At the r2SCAN+U level, NiGaMo2O8 (space group P1) shows a density of 5.87 g/cm³ and an energy above competing phases of 36 meV/atom.
According to Boltzmann equation in r2SCAN, with Si's mass set to 72.6, chalcopyrite ZnSiP2 (space group I-42d) (temperature: 300, mass of: Si, mass: 72.6) has a mean lattice thermal conductivity at 300 K by the Boltzmann equation in r2SCAN, with one element's mass changed of 41.79 W/(m K), a lattice thermal conductivity in its best direction at 300 K by the Boltzmann equation in r2SCAN, with one element's mass changed of 42.43 W/(m K), a lattice thermal conductivity in its worst direction at 300 K by the Boltzmann equation in r2SCAN, with one element's mass changed of 41.47 W/(m K), a ratio of the best direction's lattice thermal conductivity to the worst's at 300 K by the Boltzmann equation in r2SCAN, with one element's mass changed of 1.02, a mean lattice thermal conductivity with one isotope of each element at 300 K by the Boltzmann equation in r2SCAN, with one element's mass changed of 43.75 W/(m K) and a mean width of the phonons, as a share of their frequency, at 300 K by the Boltzmann equation in r2SCAN, with one element's mass changed of 0.82 %.
At the r²SCAN level, the (0001) surface of Hf (space group P6/mmm) shows a surface energy of 2.21 J/m2.
At the Boltzmann equation in r2SCAN level, PbSb2O6-type CaSb2O6 (space group P-31m) shows a share of the lattice thermal conductivity that is tunnelling between modes at 300 K by the Boltzmann equation in r2SCAN of 1.65 %, a ratio of the best direction's lattice thermal conductivity to the worst's at 300 K by the Boltzmann equation in r2SCAN of 2.72, a lattice thermal conductivity in its worst direction at 300 K by the Boltzmann equation in r2SCAN of 6.12 W/(m K), a mean width of the phonons, as a share of their frequency, at 300 K by the Boltzmann equation in r2SCAN of 0.85 % and a mean lattice thermal conductivity in r2SCAN at 300 K of 13.15 W/(m K).
In the lab, SiP2O7 (AIII, monoclinic, P21/c) shows a density of 3.046 g/cm³ (single crystal, X-ray density, X-ray diffraction). According to r2SCAN+rVV10, SiP2O7 (space group P63/m) has a density of 2.93 g/cm³, an energy above competing phases of 12 meV/atom and a cohesive energy of 5.73 eV/atom.
At the r²SCAN level, rhombohedral MoCa3O6 (space group R-3, rhombohedral) (remark: with a line 79% as strong at 266 cm⁻¹) shows a strongest Raman line between 120 and 400 cm⁻¹ of 227 cm⁻¹.
At the r2SCAN+rVV10 level, orthorhombic CdGeAsP (space group I2_12_12_1, orthorhombic) shows a magnetic moment of 0.00 μB/atom.
According to r²SCAN, orthorhombic Sn2AgTe3 (space group Immm, orthorhombic) has a magnetic moment of 0.00 μB/atom.